Calculated properties

crystal	symmetry	theory	remark	result
AgAlP2S6	C2	r2SCAN+rVV10	-	net magnetic moment μ 0.00 μ_B/atom
Ra5Ta4O15	P-3m1	DFT-r2SCAN	-	net magnetic moment μ 0.00 μ_B/atom
AgCd2InS4	Cm	DFT-r2SCAN	-	density 4.77 g/cm³; decomposition energy (negative if stable) 24 meV/atom; energy of cohesion 3.07 eV atom⁻¹
Fe6CoAl	P4/mmm	DFT-r2SCAN	-	modulus of rigidity (G) 91 GPa; Young's modulus 232 GPa
Mg2Ag5Ga3	P4/mmm	DFT-r2SCAN	-	density 7.62 g/cm³; decomposition energy (negative if stable) 58 meV/atom; energy of cohesion 2.67 eV atom⁻¹; DOS at the Fermi level 0.26 per eV per atom
AgAl5	P-3m1	DFT-r2SCAN	-	formation enthalpy 0.00 eV atom⁻¹
Bi3SbS6 (301) surface	P21/m	r2SCAN+rVV10	-	specific surface energy 0.38 J/m²
Sc11Ga20TcO48	F222	DFT-r2SCAN	-	modulus of rigidity (G) 82 GPa; Young's modulus 212 GPa
Mg2GaAsN4	Pmn21	DFT-HSE06	-	theoretical minimum direct band gap 3.59 eV; theoretical band gap including spin-orbit coupling 3.59 eV; density 4.41 g/cm³; decomposition energy (negative if stable) 12 meV/atom
Li3Nd3Mo2O12	Ia-3d	DFT-HSE06	4f levels left out	theoretical minimum direct band gap 3.95 eV
Hf2Ti3Ga4	Cmcm	DFT-r2SCAN	-	mean atomic volume 17.2 Å³/atom
Zr2TcIn	Fm-3m	DFT-r2SCAN	-	mean atomic volume 19.8 Å³/atom